First-principles data

Compound  Symmetry  Case  Method  Remark  Result
chalcopyrite magnesium germanium phosphide  -  -  at 0 K, r2SCAN  -  largest linear electro-optic coefficient at constant strain 3.54 pm/V; n³r^S/ε in the optimum orientation (ε ∥ applied field) 8.13 pm/V; maximum clamped electro-optic figure of merit n³r 86.0 pm/V
Cu₂InAlSe₄  I4̄  -  r2SCAN  -  fraction of the positive contribution to thermal expansion canceled by modes with negative Grüneisen parameters at 300 K (r2SCAN) 12 %; orientationally averaged coefficient of linear thermal expansion αL at 300 K from fully quasiharmonic r²SCAN calculations 9.6 ×10⁻⁶ K⁻¹; maximum directional CTE α_max (r2SCAN, 300 K) 9.8 ×10⁻⁶ K⁻¹; minimum eigenvalue of the thermal expansion tensor at T = 300 K calculated with r2SCAN 7.6 ×10⁻⁶ K⁻¹; minimum axial CTE at 300 K (r2SCAN) 7.6 ×10⁻⁶ K⁻¹
Mn5Co6Ga  Cmmm  -  r2SCAN  -  heat of formation -0.1 eV/atom
Lu₂MgS₄  Pnma  (210) surface plane  r2SCAN  -  surface energy σ 0.8 J/m2
Bi₂Mg₄O₉  P3̄c1  -  r2SCAN with the gap of HSE06, with independent particles  -  largest principal static electronic refractive index n(0) 2.09; effective single-oscillator energy 6.4 eV
thortveitite-type indium disilicate  -  -  PBE0  -  computed electronic band gap 5.5 eV
BiNiO₄  I4₁md  -  r2SCAN+U  -  ρ 7.82 g/cc; energy above the convex hull of competing phases 97 meV per atom
In₃GaBi₄  P4̄3m  -  r2SCAN+rVV10, from the Fermi surface  -  mean intraband plasma frequency 3.45 eV
copper niobate  Pbcn  -  r2SCAN+U  -  computed smallest direct gap 2.40 eV
WAlSi  Fdd2  -  r2SCAN  -  heat of formation -0.2 eV/atom
Mg₅Tl₃  Cmmm  -  r2SCAN  -  compression modulus 41 GPa
BaZnGeSe₄  Ama2  temperature: 300, grain: 20  HSE06  -  c-axis κl at T = 300 K obtained by solving the BTE at the HSE06 level 1.81 W/m·K
Pd₅Se₂  C2/c  (310) surface plane  r2SCAN  -  surface energy σ 0.7 J/m2
Mg₃Ru₂O₉  P1̄  -  r2SCAN  -  V/N 11 Å3/atom
La₄GeTe₃  Cmmm  (201) surface plane  PBEsol  -  workfunction 3.0 eV
calcite-type gallium borate  -  -  a photodiode's simulation (drift-diffusion, with HSE06's gap and AMSET on r2SCAN's bands)  for evenly absorbed light, since the calculation absorbs none  photodetector bandwidth 1.86 GHz; saturation photocurrent density 732.2 A/cm²